{"formula": "CSiSnTi", "sg": "P3m1", "xc": "HSE06 hybrid DFT", "net spin moment [μB per atom]": 0.3}
{"formula": "Ge2SiN4", "sg": "P21/m", "case": "(010) surface, 4.5 Å film", "xc": "HSE06@PBE", "CBM depth below vacuum [eV]": 5.2}
{"formula": "ordered Mg0.5Zn0.5O", "sg": "Pmc2_1", "case": "(010) surface, 16.8 Å film", "xc": "GGA-PBEsol", "average distance from each atom to its closest neighbor [Å]": 1.945, "extent of the slab's atomic coordinates along the surface normal [Å]": 14.94, "shortest interatomic distance [Å]": 1.891}
{"formula": "ordered AlAs0.125P0.375Sb0.5", "sg": "R3m", "xc": "PBE+D3(BJ)", "orientationally averaged effective hole mass (harmonic average) [m₀]": 0.227}
{"formula": "tausonite (O3SrTi)", "case": "point defect V_Sr⁰, 40-atom cell", "xc": "vdW-DF-cx", "computed largest energy gap near the Fermi level [eV]": 1.918, "computed energy gap between occupied and unoccupied states [eV]": 0.000, "measured": "undoped O3SrTi (cubic perovskite, Pm-3m): band gap = 3.1 eV"}
{"formula": "C2SiW", "sg": "P6_3mc", "case": "(11-20) surface, 4.6 Å film", "xc": "GGA-PBEsol", "E_vac − EF [eV]": 4.7}
{"formula": "low-temperature AsLi3O4", "case": "point defect V_O⁰ (site 1 of 3), 32-atom cell", "xc": "HSE06@PBE", "computed largest energy gap near the Fermi level [eV]": 5.040, "computed energy gap between occupied and unoccupied states [eV]": 5.040}
{"formula": "AlCuNi", "sg": "Imm2", "xc": "GGA-PBE", "incompressibility [GPa]": 147}
{"formula": "AlGa2N3", "sg": "Cmc2_1", "xc": "MACE-MPA-0 (machine-learned potential)", "shear modulus (VRH average) [GPa]": 103.2, "VRH Young's modulus [GPa]": 255.6, "ΔH_mix relative to AlN (P63mc) and GaN (P63mc) [meV atom⁻¹]": -0.186, "νH": 0.238, "hardness (Vickers, empirical estimate) [GPa]": 15.59, "longitudinal wave velocity of the polycrystalline aggregate [km/s]": 7.686}
{"formula": "AlAs4BGa2", "sg": "P3m1", "case": "(11-20) surface, 9.6 Å film", "xc": "PBE+D3(BJ)", "valence band maximum below the vacuum level [eV]": 5.0}
{"formula": "ordered BeZn2TeS0.5Se1.5", "sg": "Cm", "xc": "GGA-PBE", "orientationally averaged effective hole mass (harmonic average) [m₀]": 0.274}
{"formula": "ordered Al0.375Ga0.625Te0.5Se0.25S0.25", "case": "2D slab", "xc": "PBE+D3", "remark": "doubtful: it includes the strain energy of another functional's geometry", "ΔHf [eV atom⁻¹]": -0.5}
{"formula": "CuAl2-type CrSb2", "case": "(101) surface, 8.6 Å film", "xc": "GGA-PBE", "E_vac − EF [eV]": 4.3}
{"formula": "CHf2N3Zr2", "sg": "R3m", "case": "(11-20) surface, 4.8 Å film", "xc": "GGA-PBEsol", "average distance from each atom to its closest neighbor [Å]": 2.182, "extent of the slab's atomic coordinates along the surface normal [Å]": 3.300, "shortest interatomic distance [Å]": 2.104}
{"formula": "ordered W0.5Mo0.5Si2", "sg": "Cmme", "case": "(110) surface, 7.9 Å film", "xc": "rSCAN", "E_vac − EF [eV]": 4.9}
{"formula": "Al2RhRu", "case": "slab cut parallel to the (110) plane, about 10 Å thick, with Ge for the outermost Al", "xc": "GGA-PBEsol", "average distance from each atom to its closest neighbor [Å]": 2.550, "height difference Δz between the highest and lowest atoms [Å]": 8.506, "nearest-neighbour distance from a substitution site to the rest of the slab [Å]": 2.562}
{"formula": "V2SnMoO8", "sg": "Immm", "xc": "GGA-PBEsol", "volume [Å3/atom]": 11}
{"formula": "GeSiCSn", "sg": "P3m1", "case": "neutral Sn vacancy (site 2 of 3), 36-atom cell, from the pure elements", "xc": "SCAN", "remark": "doubtful: it includes the strain energy of another functional's geometry", "energy of formation [eV]": -1.6}
{"formula": "L12 LaPd3", "case": "(111) surface, 7.2 Å film", "xc": "GGA-PBEsol", "E_vac − EF [eV]": 3.7}
{"formula": "Ca3Ag3P2As", "sg": "P31m", "case": "neutral Ca vacancy, 27-atom cell", "xc": "GGA-PBEsol", "average outward relaxation of the first-neighbor shell around the defect [Å]": -0.042, "maximum displacement of a host atom from its unrelaxed position [Å]": 0.176}
{"formula": "rutile HfO2", "sg": "P4_2/mnm", "case": "(001) surface, 4.8 Å film", "xc": "GGA-PBEsol", "valence band maximum below the vacuum level [eV]": 4.7}
{"formula": "B12Th", "sg": "Fm-3m", "case": "(001) surface, 3.8 Å film", "xc": "PET-OMat-S (machine-learned potential)", "E_surf [J/m2]": 2.9}
{"formula": "zinc-blende GaN", "case": "(110) surface, 7.9 Å film", "xc": "r2SCAN meta-GGA", "remark": "doubtful: it includes the strain energy of another functional's geometry", "E_surf [J/m2]": 2.2}
{"formula": "CGe5Si2", "sg": "P3m1", "case": "(11-20) surface, 7.5 Å film", "xc": "r2SCAN meta-GGA", "computed minimum direct band gap [eV]": 0.765}